Simulation summary

optB88-vdW gives Al2 Zn1 Zr1 (#123) (on the lattice of ZrAuAl2) (remark: doubtful) a Fermi velocity averaged over the Fermi surface of 7.762 10⁵ m/s.